compound & symmetry & functional & result \\
\hline
monoclinic potassium bismuth double tungstate & C2/c & r2SCAN shifted to the HSE06 gap & refractive index n for 589 nm light polarised normal to (001) 2.25; RI at 589 nm (along a) 2.26; refractive index along the b axis at 589 nm 2.33 \\
caoxite (CaC$_2$O$_4$·3H$_2$O) & - & r2SCAN+rVV10 shifted to the HSE06 gap & RI at 589 nm (vibration direction 42° from a) 1.51; 589 nm refractive index for polarization 37° off the c-axis 1.57; refractive index n at 26° from [010] (λ = 589 nm) 1.59 \\
C5H6AgN3O2 & Fdd2, orthorhombic & r2SCAN+rVV10 shifted to the HSE06 gap & RI at 589 nm (along a) 1.97; refractive index along the b axis at 589 nm 1.89; refractive index for 589 nm light polarised parallel to the c-axis 1.67 \\
monoclinic C$_{11}$H$_{14}$N$_2$O & C2/c & r2SCAN+rVV10 shifted to the HSE06 gap & 589 nm refractive index for polarization 17° off the c-axis 1.55; refractive index along the b axis at 589 nm 1.59; RI at 589 nm (vibration direction 37° from a) 1.72 \\
Cs2CeFe2O6 & R-3m, No. 166 & r2SCAN+U shifted to the HSE06 gap & ordinary refractive index at 589 nm 2.14; refractive index for 589 nm light polarised parallel to the c-axis 1.89 \\
monoclinic Tl$_2$Ce$_2$MnSe$_6$ & C2/m & r2SCAN+rVV10 shifted to the HSE06 gap & 589 nm refractive index for polarization 45° off the c-axis 2.77; refractive index along the b axis at 589 nm 2.78; RI at 589 nm (vibration direction 28° from a) 3.28 \\
tetragonal ZnFeSnO$_4$ & P4$_1$22 & r2SCAN+U shifted to the HSE06 gap & ordinary refractive index at 589 nm 2.07; refractive index for 589 nm light polarised parallel to the c-axis 2.06 \\
Rb4CuZn3F12 & I4/mmm & r2SCAN shifted to the HSE06 gap & ordinary refractive index at 589 nm 1.50; refractive index for 589 nm light polarised parallel to the c-axis 1.52 \\
SiH3I & P21/c & r2SCAN+rVV10 shifted to the HSE06 gap & RI at 589 nm (vibration direction 32° from a) 1.77; refractive index along the b axis at 589 nm 1.93; 589 nm refractive index for polarization 45° off the c-axis 1.96 \\
monoclinic Rb$_2$Y$_2$SnO$_6$ & C2/m & r2SCAN shifted to the HSE06 gap & refractive index n for 589 nm light polarised normal to (001) 1.74; RI at 589 nm (along a) 1.83; refractive index along the b axis at 589 nm 1.83 \\
orthorhombic Cs$_2$C$_3$HO$_3$N$_3$·2H$_2$O & Imm2 & r2SCAN shifted to the HSE06 gap & RI at 589 nm (along a) 1.49; refractive index along the b axis at 589 nm 1.67; refractive index for 589 nm light polarised parallel to the c-axis 1.70 \\
C14H12BrClN2O4 & P21 & r2SCAN+rVV10 shifted to the HSE06 gap & RI at 589 nm (vibration direction 14° from a) 1.76; refractive index along the b axis at 589 nm 1.78; 589 nm refractive index for polarization 12° off the c-axis 1.82 \\